Simulation summary

According to r2SCAN meta-GGA, tetragonal ScMgRh4Al2 [P4/mmm] has a mean Bader charge (Sc) of 1.58 e, a mean Bader charge (Mg) of 1.60 e, a mean Bader charge (Rh) of -1.68 e and a mean Bader charge (Al) of 1.77 e.